Y2CoAl8 (P4/mmm), at 5 GPa | WC | near-Fermi-level density of states (DOS, window half-width ≈ 0.4 eV): 0.311 states/eV per atom
RuCo2PdSi8 (Pmmm), at 16 GPa | PBEsol | near-Fermi-level density of states (DOS, window half-width ≈ 0.4 eV): 0.273 states/eV per atom
Ge2Sn (P3m1) | r²SCAN+rVV10 | near-Fermi-level density of states (DOS, window half-width ≈ 0.4 eV): 0.111 states/eV per atom
Fe7CoPdNi5 (P4mm), -1% biaxial strain in the (001) plane | vdW-DF-C09 | near-Fermi-level density of states (DOS, window half-width ≈ 0.4 eV): 0.940 states/eV per atom | spin polarization P close to the Fermi level: -20.80 % | max. atomic spin moment ms: 2.600 Bohr magnetons
W2CoPtP2 (Pmn21), -1% biaxial strain in the (001) plane | vdW-DF | near-Fermi-level density of states (DOS, window half-width ≈ 0.4 eV): 0.622 states/eV per atom
Pt3LiPd (P2/m) | PBE | near-Fermi-level density of states (DOS, window half-width ≈ 0.4 eV): 0.823 states/eV per atom
Hf3ScTi4Si8 (Pm), +2.4% biaxial strain in the (001) plane, other dimensions held | r²SCAN | near-Fermi-level density of states (DOS, window half-width ≈ 0.4 eV): 0.396 states/eV per atom
Nd2MnO4 (Fmmm) | r²SCAN (remark: doubtful: the average over energy may be far from the value at the Fermi level itself, and can even change the other way) | near-Fermi-level density of states (DOS, window half-width ≈ 0.4 eV): 0.470 states/eV per atom
W5Mo2N7 (P-6m2), +2% uniaxial strain along [0001], other dimensions held | r²SCAN | near-Fermi-level density of states (DOS, window half-width ≈ 0.4 eV): 0.522 states/eV per atom | energy relative to the unstrained structure: 7.539 meV per atom | stress along the uniaxial loading direction (positive for tension): 11.95 GPa
ordered W0.5Mo0.5Te2 (P21/m), -3.6% uniaxial strain along [010] | PBE+D3(BJ) | near-Fermi-level density of states (DOS, window half-width ≈ 0.4 eV): 0.348 states/eV per atom | energy relative to the unstrained structure: 8.478 meV per atom | stress along the uniaxial loading direction (positive for tension): -2.402 GPa
Mo3ReS8 (Pm) | PBE+D3(BJ) | near-Fermi-level density of states (DOS, window half-width ≈ 0.4 eV): 0.242 states/eV per atom
Nb2TiWO8 (Cm), at 3 GPa | PBEsol | near-Fermi-level density of states (DOS, window half-width ≈ 0.4 eV): 0.300 states/eV per atom
BaFe2S3 (Cmcm), +0.75% uniaxial strain along [100] | PBE (remark: doubtful) | near-Fermi-level density of states (DOS, window half-width ≈ 0.4 eV): 0.664 states/eV per atom | energy relative to the unstrained structure: 0.194 meV per atom | stress along the uniaxial loading direction (positive for tension): 0.529 GPa
C14 ZrMn2 (P63/mmc), spins ferromagnetic | LDA | near-Fermi-level density of states (DOS, window half-width ≈ 0.4 eV): 1.374 states/eV per atom | max. atomic spin moment ms: 0.001 Bohr magnetons
LiCuTi4S8 (F-43m) | PBEsol (remark: doubtful) | near-Fermi-level density of states (DOS, window half-width ≈ 0.4 eV): 0.488 states/eV per atom
ReTe2 (Pa-3), -0.8% biaxial strain in the (110) plane | PBE | near-Fermi-level density of states (DOS, window half-width ≈ 0.4 eV): 0.930 states/eV per atom | spin polarization P close to the Fermi level: -31.08 % | max. atomic spin moment ms: 0.492 Bohr magnetons | energy relative to the unstrained structure: 2.095 meV per atom | average of the two in-plane principal stresses (tension taken as positive): -1.746 GPa
Ti5Sn3 (P63/mcm) | BLYP | near-Fermi-level density of states (DOS, window half-width ≈ 0.4 eV): 1.066 states/eV per atom
ordered W0.75Mo0.25Ge0.25Si1.75 (Cm), +2.4% biaxial strain in the (001) plane, other dimensions held | r²SCAN | near-Fermi-level density of states (DOS, window half-width ≈ 0.4 eV): 0.131 states/eV per atom | average of the two in-plane principal stresses (tension taken as positive): 12.35 GPa
ordered Zr0.125Ti0.875N (C2/m), -0.5% biaxial strain in the (001) plane | AM05 | near-Fermi-level density of states (DOS, window half-width ≈ 0.4 eV): 0.397 states/eV per atom
TaWS4 (P-3m1) | r²SCAN+D3(BJ) (remark: doubtful) | near-Fermi-level density of states (DOS, window half-width ≈ 0.4 eV): 0.306 states/eV per atom
Sb2GaN3 (P3m1) | PW91 (remark: doubtful) | near-Fermi-level density of states (DOS, window half-width ≈ 0.4 eV): 0.295 states/eV per atom
HfRu5N6 (P-6m2) | r²SCAN | near-Fermi-level density of states (DOS, window half-width ≈ 0.4 eV): 0.408 states/eV per atom
HfMoTe4 (Pm), on the lattice of WMoTe4 | PBE | near-Fermi-level density of states (DOS, window half-width ≈ 0.4 eV): 0.393 states/eV per atom
RhCu (P-6m2) | r²SCAN | near-Fermi-level density of states (DOS, window half-width ≈ 0.4 eV): 1.001 states/eV per atom | spin polarization P close to the Fermi level: -39.12 % | max. atomic spin moment ms: 0.633 Bohr magnetons